Hg4 S1 Se1 Te2 in I4̄2m was studied in LDA+SOC, where its calculated energy gap equals 0.00 eV. Within SevenNet-0 (machine-learned potential), TiW2RuN4 in P-3m1 (remark: without LO-TO splitting) is found to have a top zone-centre optical mode of 624 cm-1. Within PET-OMat-S+D3(BJ) (machine-learned potential), P2 S3 in Pnma is found to have a ΔEf of -0.14 eV atom⁻¹. In the lab, P2 S3 (phase not stated) shows a formation enthalpy of -19.2 kcal/mol (relative to white phosphorus). Al1 Ga2 N3 in P3m1 (+3% uniaxial strain along [0001], other dimensions held) was studied in r²SCAN, where its ⟨dNN⟩ equals 1.938 Å, its minimum first-shell distance around N equals 1.921 Å and its longest N bond length in the first coordination shell equals 2.005 Å. Within GGA-PBEsol, Ga2 Ni1 V1 in P4/mmm is found to have an atomic volume of 12.7 Å^3/atom. Within LDA, Ba1 F4 Ge1 in Amm2 is found to have a calculated energy gap of 3.61 eV. As1 Ga3 In3 P5 in P3m1 was studied in PET-OMat-S (machine-learned potential), where its bulk modulus B0 equals 62 GPa. Within PET-OMAD-S+D3(BJ) (machine-learned potential), Ag2GaBTe4 in I-4 is found to have a ΔEf of 0.07 eV atom⁻¹.